Simulation summary

At the TASK on r2SCAN+rVV10 geometries level, (111)-oriented polar orthorhombic Hf0.5Zr0.5O2 (space group Pca2_1) between short-circuited (0001)-oriented ruthenium electrodes (6 cation planes thick, ordered alloy, hcp Ru strained to fit the film, abrupt single-domain model, polarization counted from cubic fluorite, with Mo in place of all the outermost cations and 1 O added for each outermost cation at its top interface, at the bottom electrode) (remark: the same calculation in r2SCAN+rVV10 missed its lab check; rough, as the potential in the film isn't linear; includes any change in the interface's bonding) shows a change in electron Schottky barrier height on polarization reversal (P away from minus toward the electrode) of -0.11 eV.

At the spin-polarized r2SCAN+rVV10 on geometries relaxed without spin level, the TaN/o-Hf0.5Zr0.5O2/TaN stack in short circuit ((001)-oriented Pca2_1 film, Ta-terminated (111) electrodes) (10 cation monolayers, chemically ordered, rocksalt TaN epitaxially strained to the ferroelectric, atomically sharp interfaces, monodomain, P referenced to the Fm-3m fluorite phase) (remark: the same calculation in r2SCAN+rVV10 missed its lab check; an electrode reconstructed; includes any change in the interface's bonding) shows a change in electron Schottky barrier height on polarization reversal (P away from minus toward the electrode) of -0.77 eV.

According to RPBE on r2SCAN+rVV10 geometries, the TiN/o-Hf0.5Zr0.5O2/TiN stack in short circuit ((001)-oriented Pca2_1 film, Ti-terminated (111) electrodes) (8 cation planes thick, ordered alloy, rock-salt TiN strained to fit the film, abrupt single-domain model, polarization counted from cubic fluorite, with Pt in place of the metal of the electrode's first plane at its top interface, at the bottom electrode) (remark: the same calculation in r2SCAN+rVV10 missed its lab check; an electrode reconstructed; includes any change in the interface's bonding) has a change in electron Schottky barrier height on polarization reversal (P away from minus toward the electrode) of 0.52 eV.

According to PBEsol on r2SCAN+rVV10 geometries, (001)-oriented polar orthorhombic Hf0.5Zr0.5O2 (space group Pca2_1) between short-circuited (110)-oriented molybdenum electrodes (8 cation planes thick, ordered alloy, bcc Mo strained to fit the film, abrupt single-domain model, polarization counted from cubic fluorite, with Zn in place of all the outermost cations and 1 O removed for each outermost cation at its top interface, at the bottom electrode) (remark: the same calculation in r2SCAN+rVV10 missed its lab check; includes any change in the interface's bonding) has a change in electron Schottky barrier height on polarization reversal (P away from minus toward the electrode) of 0.25 eV.